Calculated properties

compound & functional & γ_int [J m⁻²] \\
\hline
interface between Ir and Si(100) & r²SCAN & -1.72 \\